* ordered SnS0.25Se0.75 (C2/m), -2.4% uniaxial deformation along [001]: LDA volume 25.4 Å³ per atom
* CsNaPo (P4/nmm): mBEEF volume 44.1 Å³ per atom
* CdInBiTe (R3m): GGA-PBEsol volume 36.2 Å³ per atom
* Ge3Si4C3 (Cm), external pressure of 12 GPa: GFN1-xTB (tight binding) (remark: doubtful: it relaxed to a cell whose proportions differ from the given one's by over 8%) volume 14.3 Å³ per atom
* PoBiBr (P3m1), +2% uniaxial deformation along [11-20]: r2SCAN+rVV10 volume 36.0 Å³ per atom
* CdPbTe2 (P4/mmm): GGA-PBEsol volume 30.2 Å³ per atom
* La2IrO5 (I4/m), external pressure of 7.5 GPa: PET-OMAD-S (machine-learned potential) volume 14.0 Å³ per atom
* Ti8C2N3 (C2/m): GGA-PBEsol volume 11.6 Å³ per atom
* Ca2CrO4 (I4/mmm): r²SCAN volume 11.7 Å³ per atom
* TiSiC2 (R3m), R3m order with 50% unlike pairs: GGA-PBEsol volume 11.6 Å³ per atom
* Y4GeBiSe2 (Imma), -3% biaxial strain parallel to (001): GGA-PBEsol volume 24.1 Å³ per atom
* Cs2TiClBr5 (I4mm): r²SCAN volume 34.5 Å³ per atom